{"compound": "amorphous InGaZnO4 of low density (5.24 g/cm³)", "system": "Zn atom (bonded to 4 O; 3.61 Å from the defect) at an O vacancy (charge 0; the missing O was bonded to 2 Ga and 1 Zn; nearest metals Ga at 1.7 Å, Ga at 1.8 Å, Zn at 1.9 Å, Zn at 2.9 Å and Zn at 3.6 Å)", "method": "DFT (r2SCAN)", "remark": "not checked against measurements; a learned potential made the glass; with the core hole its sign may differ", "initial-state contribution to the Zn 1s binding energy shift from the average over Zn atoms in the defect-free film [eV]": 0.01, "initial-state Zn 1s core-level shift (CLS) from the same atom's binding energy in the pristine structure [eV]": 0.06}